Simulation summary

HfSn2S4Se2 (space group C2/m), sheet, 3 layers
functional: r2SCAN+D3(BJ)
average electron effective mass: 0.63 mₑ

ScSbSe2Te (space group Cm)
functional: r2SCAN+D3(BJ)
average electron effective mass: 0.52 mₑ

MgTeMoO6 (space group P21212), sheet, 1 layer
functional: hybrid DFT (HSE06)
average electron effective mass: 1.00 mₑ

Hf3SnS8 (space group #10), ultrathin sheet, number of layers: 2
functional: r2SCAN+rVV10
average electron effective mass: 0.33 mₑ

Y2NbVSe8 (space group #82)
functional: TM
average electron effective mass: 1.31 mₑ

Sc4TeSe3Cl4 (space group Fmm2)
functional: SG4
average electron effective mass: 1.68 mₑ

Na2ThAg2Se4 (space group #12)
functional: r2SCAN+SOC
average electron effective mass: 0.29 mₑ

Ga2AlP2Sb (space group Imm2)
functional: DFT (r2SCAN)
average electron effective mass: 0.21 mₑ

SrGeV2O8 (space group #12)
functional: DFT (PBEsol)
remark: doubtful
average electron effective mass: 2.77 mₑ

ordered Sn0.5Si0.5C3 (space group #82)
functional: DFT-LDA
average electron effective mass: 0.72 mₑ

Pb2SBr2 (space group #63)
functional: rev-vdW-DF2
average electron effective mass: 0.34 mₑ

Al5P2Sb3 (space group R3m)
functional: DFT (r2SCAN)
average electron effective mass: 0.18 mₑ

ordered Mg0.5Zn0.125Cd0.375S (space group #1)
functional: hybrid DFT (HSE06)
average electron effective mass: 0.23 mₑ

Zn3CdHg2O6 (space group #8)
functional: hybrid DFT (HSE06)
average electron effective mass: 0.26 mₑ

MgAlGaHfO6 (space group #146)
functional: DFT (r2SCAN)
average electron effective mass: 0.42 mₑ

SnSSe (space group #186)
functional: rev-vdW-DF2
average electron effective mass: 0.31 mₑ

tricalcium aluminate (space group #139)
functional: DFT (PBEsol)
average electron effective mass: 0.56 mₑ

La2YScO6 (space group R3)
functional: LAK
average electron effective mass: 0.81 mₑ

Na4Y2ScInSe8 (space group C2/m)
functional: DFT-LDA
average electron effective mass: 0.14 mₑ

SrPtO3 (space group #148)
functional: DFT (r2SCAN)
average electron effective mass: 3.44 mₑ

K4H3F (space group I4/mmm)
functional: DFT (r2SCAN)
average electron effective mass: 0.81 mₑ

ScTaCo2Bi2 (space group #31)
functional: DFT (PBEsol)
remark: doubtful
average electron effective mass: 1.45 mₑ

Mg2Cd2Se3Te (space group R3m)
functional: DFT (r2SCAN)
average electron effective mass: 0.16 mₑ

GaB4AsP3Sb (space group P1)
functional: DFT (r2SCAN)
remark: doubtful
average electron effective mass: 0.31 mₑ